DFT results

1. InGaZnO4 (amorphous), O atom (neighbours Ga at 1.85 Å (which has 4 O), Ga at 1.86 Å (4 O), In at 2.13 Å (4 O); 2.95 Å from the defect) at an O vacancy (charge 0; the missing O was bonded to 3 In and 1 Ga; nearest metals In at 1.5 Å, In at 2.1 Å, Ga at 2.5 Å, In at 2.8 Å and Ga at 3.5 Å): HSE06 ΔSCF on r2SCAN geometries (remark: not checked against measurements; a learned potential made the glass) O 1s core-level shift (CLS) from the mean O binding energy in the pristine film 0.37 eV